Within PBEsol, tetragonal ordered LiIn<sub>0.5</sub>Ga<sub>0.5</sub>S<sub>2</sub> (I-42m) (remark: without LO-TO splitting) is found to have a highest-frequency Γ mode without LO–TO splitting of 390 cm^-1.
Within HSE06, trigonal Hg<sub>3</sub>Zn<sub>3</sub>S<sub>4</sub>Se<sub>2</sub> (P3m1) is found to have a theoretical electronic band gap of 0.73 eV.
tetragonal NiSiP<sub>2</sub> (P-4m2) (+0.5% equibiaxial strain in (001)) was studied in MACE-MPA-0 (machine-learned potential), where its energy relative to the unstrained structure equals 0.131 meV/atom and its average in-plane stress (σ<sub>xx</sub> + σ<sub>yy</sub>)/2 (tensile > 0) equals 0.259 GPa.
W3Mo4 (I4/mmm) was studied in optPBE-vdW, where its theoretical electronic band gap equals 0.00 eV.
Within MACE-MPA-0 (machine-learned potential), CrIrGa (P3m1) (remark: without LO-TO splitting) is found to have a highest-frequency Γ mode without LO–TO splitting of 219 cm^-1.
monoclinic GaAs<sub>5</sub> (Cc) (at 6 gigapascals) was studied in SOGGA, where its N(E) within ~0.4 eV of E<sub>F</sub> equals 0.318 states/eV per atom.
Within PBEsol+D3(BJ)+SOC, monoclinic C<sub>4</sub>O<sub>6</sub> (P2<sub>1</sub>/c) is found to have a theoretical electronic band gap of 3.47 eV.
Within HSE06, orthorhombic Ti<sub>3</sub>TaC<sub>3</sub> (Cmcm) (+1.6% equibiaxial strain in (010)) is found to have a N(E) within ~0.4 eV of E<sub>F</sub> of 0.293 states/eV per atom, an energy relative to the unstrained structure of 9.190 meV/atom and an average in-plane stress (σ<sub>xx</sub> + σ<sub>yy</sub>)/2 (tensile > 0) of 7.646 GPa.
triclinic ordered AgBS<sub>1.5</sub>Se<sub>0.5</sub> (P1) (P1 configuration, 40% heteroatomic pairs) was studied in PBEsol, where its formation energy from the elements equals -0.23 eV/atom.
Within PBEsol, rhombohedral Sn<sub>5</sub>OTe<sub>4</sub> (R-3m) is found to have a N(E) within ~0.2 eV of E<sub>F</sub> of 0.174 states/eV per atom.
orthorhombic MnFe<sub>2</sub>Si<sub>3</sub> (Cmmm) was studied in vdW-DF2, where its N(E) within ~0.2 eV of E<sub>F</sub> equals 0.540 states/eV per atom, its spin polarisation near the Fermi level equals -54.39 % and its largest local spin magnetic moment μ<sub>spin</sub> equals 1.533 Bohr magnetons.
Within r2SCAN, monoclinic Mg<sub>2</sub>Pb<sub>5</sub>S<sub>5</sub>Se<sub>2</sub> (Cm) is found to have a minimum first-shell distance around Se of 2.821 angstrom and a maximum first-shell Se–neighbour separation r<sub>max</sub> of 3.256 angstrom.